First-principles data

| formula | symmetry | system | theory | remark | electron work function [eV] |
|---|---|---|---|---|---|
| (1 0 0)-oriented layered perovskite Sr2VO4 surface | - | 5.7 Å thin film | DFT (PBEsol) | doubtful | 2.22 |
| (1 0 0)-oriented monoclinic Co7Pt3 surface | C2/m, #12 | 12.8 Å thin film | DFT (PBEsol) | - | 4.79 |
| FePt2Ni8 | C2/m | (100) surface, 6.2 Å film | HSE06 hybrid DFT | - | 4.69 |
| (1 0 0)-oriented tetragonal HfPtNiZn surface | I-4m2, #119 | 9.9 Å thin film | r2SCAN meta-GGA | - | 4.35 |
| TaNbW6 | Imm2 | (010) surface, 11.2 Å film | HSE06 hybrid DFT | - | 4.84 |
| Y3Pt | Pnma | (100) surface, 3.5 Å film | r2SCAN meta-GGA | - | 2.64 |
| Mg2RuGa | P63/mmc | (10-10) surface, 7.5 Å film | optB88-vdW | - | 3.68 |
| (0 1 0)-oriented orthorhombic Ba5RhAu2 surface | Pbam, #55 | 13.4 Å thin film | r²SCAN+SOC | doubtful: the cells may differ in a second way, such as a distortion that only some of them made, so their differences needn't come from the stated change | 2.34 |